DFT results

| Crystal | Case | Theory | Remark | Adsorption energy before reaction (negative if bound) [eV] | Reaction energy (from the separated reactants to the separated products) [eV] | Reaction energy (from the separated reactants to the adsorbed products, before desorption) [eV] | Desorption energy of the gaseous product [eV] |
|---|---|---|---|---|---|---|---|
| AlN(0001) 2×2 (N adatoms, H-covered) | reaction In(CH3)3(g) + H* → In(CH3)2* + CH4(g) (exchange with a surface group; the molecule's C atom bonds to the surface group's H atom, and the rest of the molecule stays on the surface) at a surface N adatom, periodic surface cell, 1.00 nm² | RPBE//r2SCAN+rVV10 | not checked against measurements | -0.06 | -0.35 | -0.30 | -0.05 |